Calculated properties

Q: What does r2SCAN meta-GGA give for CsAuCdSe2 [Cmme]?
A: The lattice constant a is 6.778 Å, the lattice constant b is 14.41 Å, the lattice constant c is 6.439 Å, the density is 6.338 g/cm³, the mean distance to the nearest neighbour is 2.747 Å and the mean distance from Au to its 2 nearest neighbours is 2.436 Å.